## Lu<sub>2</sub>O<sub>2</sub>IBr (R-3m)
DFT (r2SCAN) results
m<sub>e</sub>*: 1.21 m_e